DFT results

ωB97M-V//ωB97X-D3(BJ) predicts that gas-phase cleavage of the parent ion GeOCl⁺ into the fragment ion GeCl⁺ and atomic O (remark: not checked against measurements) has a dissociation energy at 0 K of 1.73 eV.
PBEsol gives antisite disorder in Al3Nb in I4/mmm (D022 structure, long-range order parameter 0.89, where 1 is ordered and 0 random) a root-mean-square displacement of the atoms from their lattice sites of 0.05 Å and a largest principal strain against the perfect crystal at equal volume (in any cell, uncertain by up to 2 points) of 1.2 %.